Calculated properties

crystal & system & method & remark & harmonic wavenumber (intensity-weighted mean) [cm-1] \\
\hline
bare Si(001)-2×1 & band of the bend of GeH bonded to three Si (2 modes per cell) at the reacting site after the step AsH3(g) → AsH2* + H* (at neighbouring atoms of two dimers in one row (bare Si and bare Ge)), 2.4 nm² supercell & rev-vdW-DF2 & the product may have lower forms & 526 \\